First-principles data

compound	symmetry	theory	line resistivity at 8 nm linewidth and 300 K (square cross-section) [μΩ·cm]
Al3Ti3C	#227	GGA-PBEsol	147.7
InPd2Ba	#59	GGA-PBEsol	20.6
RhBa2Li	#160	GGA-PBEsol	96.1
GaRhTa	#189	GGA-PBEsol	54.8
Sn2Mg2Ba	#129	GGA-PBEsol	66.1
rock salt niobium carbide	-	GGA-PBEsol	22.7
Sr2ZnAl7	P4mm	GGA-PBEsol	31.6
In3SnO6	R-3	GGA-PBEsol	54.6
AuCu3-type In3Y	-	GGA-PBEsol	27.4
ordered Zr0.5Ti0.5Te2	#10	GGA-PBEsol	59.9
In3Pt2	#164	GGA-PBEsol	24.0
TlY5Te4	I4/m	GGA-PBEsol	52.4
Ga5Mg2	#139	GGA-PBEsol	30.4
B2 AgMg	#221	GGA-PBEsol	12.8
α-Ta2C	P-3m1	GGA-PBEsol	39.9
Ti5Ge2C3	#166	GGA-PBEsol	24.6